According to r2SCAN on PBEsol geometries, randomly distributed S_Si substitutional defects in titanium disilicide (TiSi2) in Fddd, #70 (6.2 defects per 100 lattice sites, i.e. 9% of the Si sublattice) has an approximate Ti share of the projected DOS at the Fermi level of 80 %, an approximate Si share of the projected DOS at the Fermi level of 17 % and an approximate S share of the projected DOS at the Fermi level of 3 %.